{"compound": "Sn6V6Hf", "space_group": "P6/mmm", "method": "PET-MAD-S 1.6 (machine-learned potential)", "C44 [GPa]": 69.54, "ν (Hill average)": 0.228, "polycrystalline P-wave velocity [km s⁻¹]": 5.031, "polycrystalline transverse sound velocity [km s⁻¹]": 2.986, "Debye temperature ΘD from the average sound velocity [K]": 375.9}